Simulation summary

crystal & symmetry & system & theory & result \\
\hline
tungsten titanium nitride WTiN & P2/m, No. 10 & on the lattice of WMoN & PBEsol & DOS within ~0.2 eV of E$_F$ 0.649 states/eV per atom; free-carrier plasma energy averaged over all directions 4.001 eV; ρ$_{0λ}$ averaged over transport directions 10.93 10⁻¹⁶ Ω m² \\
Ti$_4$WGa$_3$ intermetallic & P4/mmm, No. 123 & - & TPSS & DOS within ~0.2 eV of E$_F$ 0.677 states/eV per atom \\